First-principles data

| compound | space group | case | method | distance from the Mn atom to its nearest neighbour, N (charge +2) [Å] | displacement of the Mn atom from the lattice site (charge +2) [Å] | distance from the Mn atom to its nearest neighbour, N (charge +1) [Å] | displacement of the Mn atom from the lattice site (charge +1) [Å] | distance from the Mn atom to its nearest neighbour, N (charge 0) [Å] | displacement of the Mn atom from the lattice site (charge 0) [Å] |
|---|---|---|---|---|---|---|---|---|---|
| Al7BN8 | Cm, no. 8 | point defect Mn_{B}, alloy with ordered site occupancies | HSE06 | 1.80 | 0.09 | 1.88 | 0.13 | 1.92 | 0.12 |